* the gas-phase abstraction Nb(CH3)3Cl2 + NH2 → Nb(CH2)(CH3)2Cl2 + NH3: PBE0-D3(BJ)//ωB97X-D3(BJ) (remark: the same calculation in ωB97M-V missed its lab check on activation energies) Δ‡H at 298 K (doublet PES, referenced to separated reactants) 7.2 kJ/mol